Q: What does r2SCAN meta-GGA give for a Ge-for-Al substitution (Ge(Al)) in C11b Cr2Al (on 1 of 9 sublattice sites)?
A: The lattice parameter a is 2.930 angstrom, the c is 8.596 angstrom, the average distance from the impurity site to the 14 nearest atoms is 2.712 angstrom and the atomic volume change ΔΩ/Ω_0 is -0.424 %.